Calculated properties

Sn₃Se₅S (space group R3)
functional: r2SCAN+D3(BJ)
remark: doubtful: it includes the strain energy of another functional's geometry
E_mix (ref. SnS₂ and SnSe₂, both P3̄m1): 3.362 meV atom⁻¹